Computed values

formula; space group; case; functional; remark; substitution energy [eV]
L10 NiPt; -; Na incorporated on the Ni sublattice, site fraction 1/16; vdW-DF2; doubtful: it includes the strain energy of another functional's geometry; -0.24
As2 Ge1 Mg1; No. 122; Cu incorporated on the Mg sublattice, site fraction 1/8; MACE-MPA-0 (machine-learned potential); -; 1.21
As2 Co1 Ru1 Sr1; No. 119; K incorporated on the Sr sublattice, site fraction 1/5; hybrid DFT (HSE06); -; 1.29
ramsdellite TiO2; No. 62; Rh incorporated on the Ti sublattice, site fraction 1/8; DFT-PBEsol; -; 7.59
ScPd4As2; P42/mnm; P substituting for As, 1 in 8; DFT (r2SCAN); -; -0.63
Ga3 K1; No. 22; Ge incorporated on the Ga sublattice (6-fold site), site fraction 1/18; DFT-PBEsol; -; 0.57
O6 Pd1 Pt2 Sr1; No. 65; Cu incorporated on the Pd sublattice, site fraction 1/4; DFT-PBEsol; -; 0.11
hexagonal Ga2S3; -; Ge incorporated on the S sublattice (site 3 of 3), site fraction 1/18; DFT-PBEsol; -; 1.77